Simulation summary

| compound | space group | theory | volume [Å³/atom] |
|---|---|---|---|
| La2ThO4Te | P4/mmm | HSE06 | 19.2 |
| PtGeO4 | Fdd2 | r2SCAN | 10.1 |
| InB5O8(OH)2 | C2 | r2SCAN | 8.0 |
| Ta2WRe | Fm-3m | r2SCAN | 16.5 |